DFT results

- gas-phase reaction SiF3N(CH3)2 → CH3NCH2 + SiHF3: ωB97M-V//PBE0-D3(BJ) (remark: this method missed its lab check on main-group barriers) activation enthalpy ΔH‡ at 298 K, one step 326.2 kJ mol⁻¹
- monoclinic (P21/c) ZrO2 with Sr on 9.38% of the cation sites and compensating vacancies on 4.69% of the O sites, stress-free, one quasi-random Zr29Sr3O61 cell: HSE06 (remark: not checked against measurements) average ion-clamped dielectric constant ε∞ 4.33